Computed values

crystal  case  method  remark  result
amorphous SiO2 with 4.1 OH per nm², carrying the product of O-H* + Mo(C6H6)2 → O-Mo(C6H6)(C6H6·H)*  reaction Mo(C6H6)(C6H6·H)* + H2 → Mo(C6H6·H)(H2)* + C6H6 (with further changes of bonds, with the co-reactant's H-H bond parted), 1.45 nm² periodic slab model  HSE06-D3(BJ)//r2SCAN+rVV10  not checked against measurements; a lower path may exist; from a constrained structure, not a true saddle; one patch of a glass that a learned potential made; the precursor's own reaction is doubtful; the slab has a lower form  activation barrier relative to the adsorbed state 1.21 eV; E_TS relative to the separated reactants 1.10 eV
Si(111):H (1 H per top Si)  etch step (*Si)SiF3 + HF(g) + H2O(g) → *SiH + H2O(g) + SiF4(g) (HF breaking the last Si-Si back bond, with H2O as the proton's relay), lateral cell size: 1.15 nm²  HSE06-D3(BJ)//r2SCAN+rVV10  r2SCAN+rVV10 missed its lab check on barriers; a lower path may exist  E_a (from the adsorbed state) 1.65 eV; TS energy relative to isolated reactants 0.90 eV; activation energy of the reverse reaction starting from the adsorbed products 2.22 eV
NH2/NH-terminated β-Si3N4(0001) (6.0 NH2 nm⁻², 6.0 NH nm⁻²)  reaction N-H* + HfCp(NMe2)3 → N-Hf(NMe2)3* + CpH (first ligand exchange), 1.50 nm² simulation cell  r2SCAN+rVV10  this method missed its lab check on barriers; a higher saddle may lie on the way  E_a from the adsorbed state 2.09 eV; E_TS relative to separated reactants 1.29 eV; reverse reaction barrier relative to the adsorbed product state 1.28 eV; maximum uphill energy along the full pathway through desorption, from any state to any later one 2.09 eV